DFT results

Task: estimate the HSE06-D3//r2SCAN+rVV10 result for HBr on clean F-43m ZnS(110) (coverage 0.82 per nm², reacted: split into Br (on Zn) and H (on S), 1 Br-H bond opened) (remark: the same calculation in r2SCAN+rVV10 missed its lab check; other products may be lower).
Answer: reactive adsorption energy from the gas (negative if exothermic) -0.72 eV

Task: estimate the rev-vdW-DF2//r2SCAN+rVV10 result for CF₂ adsorbed on a clean 4H-SiC (112̄0) slab (coverage 0.93 per nm², reacted: split into CF (on C and Si) and F (on Si), 1 C-F bond opened) (remark: the same calculation in r2SCAN+rVV10 missed its lab check; other products may be lower).
Answer: reactive adsorption energy from the gas (negative if exothermic) -4.41 eV

Q: What does r2SCAN+rVV10 give for CF₂ on α-cristobalite SiO₂ (101) with 4.9 Si-H groups per square nanometre (coverage 0.61 per nm², reacted: CHF2 (with H from the surface, on Si)) (remark: not checked against measurements; other products may be lower)?
A: The reactive adsorption energy from the gas (negative if exothermic) is -2.74 eV.

Q: What does r2SCAN+rVV10 give for AlMe2(OiPr) adsorbed on W(110), with half a layer of O in threefold hollows (2×1) (coverage 0.88 per nm², reacted: split into AlC4H10O (on O and W) and CH3 (on W), 1 Al-C bond opened) (remark: not checked against measurements; counts from the monomer, though the vapour can be largely dimers; other products may be lower)?
A: The reactive adsorption energy from the gas (negative if exothermic) is -2.86 eV.

Task: estimate the HSE06-D3//r2SCAN+rVV10 result for Hf(NMe2)4 adsorbed on GaAs(110), with one OH on each top Ga and one H on each top As (coverage 0.74 per nm², reacted: HfC8H26N4 (with H2 from the surface, on O)) (remark: not checked against measurements; the surface is metastable, as it has a lower form; other products may be lower).
Answer: reactive adsorption energy from the gas (negative if exothermic) -4.12 eV

Q: What does rev-vdW-DF2//r2SCAN+rVV10 give for WCl₅ on the unhydroxylated, clean rutile SnO₂(110) slab (coverage 0.78 per nm², reacted: split into WCl4 (on O and Sn) and Cl (on Sn), 1 W-Cl bond opened) (remark: not checked against measurements; electrons probably enter the slab's conduction band, so it's sensitive to the cell and method; depends on the slab's thickness; other products may be lower)?
A: The reactive adsorption energy from the gas (negative if exothermic) is -3.23 eV.

Q: What does HSE06-D3//r2SCAN+rVV10 give for Hf(NEtMe)4 adsorbed on Ge(100)-(2×1), with one OH and one H on each dimer, and every OH on the same side of the row (coverage 0.39 per nm², reacted: HfC12H33N4 (with H from the surface, on O)) (remark: not checked against measurements; other products may be lower)?
A: The reactive adsorption energy from the gas (negative if exothermic) is -2.48 eV.

Task: estimate the ωB97M-V//r2SCAN+rVV10 result for adsorption structure of HBr on bare, non-hydroxylated α-Al₂O₃(11̄02) (coverage 0.82 per nm², reacted: split into Br (on Al) and H (on O), 1 Br-H bond opened) (remark: not checked against measurements; other products may be lower).
Answer: reactive adsorption energy from the gas (negative if exothermic) -2.04 eV

Task: estimate the RPBE-D3//r2SCAN+rVV10 result for ClF₃ adsorbed at the a-HfO₂ surface with an F density of 6.7 per nm² (coverage 0.84 per nm², reacted: split into F2Cl (on Hf) and F (on Hf), 1 Cl-F bond opened) (remark: not checked against measurements; one small patch, and a learned potential made the glass; the surface is metastable, as it has a lower form; other products may be lower).
Answer: reactive adsorption energy from the gas (negative if exothermic) -1.79 eV

Task: estimate the ωB97M-V//r2SCAN+rVV10 result for F₂ on hydroxylated β-Ga₂O₃(010) with 5.8 nm⁻² terminal and 5.8 nm⁻² bridging OH (coverage 0.73 per nm², reacted: split into OHF (with OH from the surface, unbound) and F (on Ga), 1 F-F bond opened) (remark: not checked against measurements; other products may be lower).
Answer: reactive adsorption energy from the gas (negative if exothermic) -2.37 eV

Task: estimate the ωB97M-V//r2SCAN+rVV10 result for the Si₂H₆/β-Si₃N₄(0001) adsorption system, bare surface (coverage 0.67 per nm², reacted: split into SiH2 (on N and Si), H (on Si) and SiH3 (on N and Si), 1 Si-H and 1 Si-Si bonds opened) (remark: not checked against measurements; the surface is metastable, as it has a lower form; other products may be lower).
Answer: reactive adsorption energy from the gas (negative if exothermic) -6.92 eV

Q: What does RPBE-D3//r2SCAN+rVV10 give for acetylacetone (enol) adsorbed on GaN(0001), with H on three in four of the top Ga atoms (coverage 0.95 per nm², reacted: C5H9O2 (with H from the surface, on Ga)) (remark: not checked against measurements; the slab has an unscreened polarization field; other products may be lower)?
A: The reactive adsorption energy from the gas (negative if exothermic) is -1.60 eV.

Q: What does rev-vdW-DF2//r2SCAN+rVV10 give for HNMe2 adsorbed on AlN(0001), with OH on three in four of the top Al atoms and H2O on the rest (coverage 1.00 per nm², reacted: C2H8N (with H from the surface, unbound)) (remark: not checked against measurements; the slab has an unscreened polarization field; the surface is metastable, as it has a lower form; other products may be lower)?
A: The reactive adsorption energy from the gas (negative if exothermic) is -1.07 eV.

Task: estimate the rev-vdW-DF2//r2SCAN+rVV10 result for O3 adsorbed on bare anatase TiO2(001) (coverage 0.78 per nm², reacted: split into O2 (on O and Ti) and O (on O and Ti), 1 O-O bond opened) (remark: the real surface's reconstruction is left out; the surface is metastable, as it has a lower form; other products may be lower).
Answer: reactive adsorption energy from the gas (negative if exothermic) -1.75 eV

Task: estimate the RPBE-D3//r2SCAN+rVV10 result for phenol adsorbed on bare monoclinic ZrO2(-111) (coverage 0.75 per nm², reacted: split into C6H5O (on Zr) and H (on O), 1 O-H bond opened) (remark: other products may be lower).
Answer: reactive adsorption energy from the gas (negative if exothermic) -1.74 eV

Q: What does RPBE-D3//r2SCAN+rVV10 give for CF₂ on the hydroxylated MgO(111) surface (bridging OH, 13.1 per nm²) (coverage 1.09 per nm², reacted: split into CHOF (with OH from the surface, unbound) and F (on Mg), 1 C-F bond opened) (remark: not checked against measurements; other products may be lower)?
A: The reactive adsorption energy from the gas (negative if exothermic) is -2.30 eV.